Calculations on neutral Ga on the Li site (GaLi) (site 2 of 2) in Li2InGaTe4 in No. 82 (calculated in a cell of 40 atoms) with GW (G0W0 from r2SCAN) yield a calculated ε(lowest unoccupied) − ε(highest occupied) of 1.498 eV.
With HSE06 hybrid DFT, we obtain for BaTaRhO6 in No. 149 a ΔE_f of -2.06 eV per atom.
Calculations on In7P6Sb in No. 1 with r2SCAN meta-GGA yield a unit-cell edge length a of 4.241 Å, a length of lattice vector b of 7.341 Å and a length of lattice vector c of 12.72 Å.
Calculations on a neutral S vacancy (next to 2 Sn and 1 Ti) in TiSn2PtS8 in P2/m (24-atom cell, from the pure elements) with rVV10 yield a defect formation energy of 1.19 eV.